First-principles data

HSE gives BeZnHg4S2Se4 in Cm a mean distance from the Be site to its 4 nearest neighbours of 2.200 Å.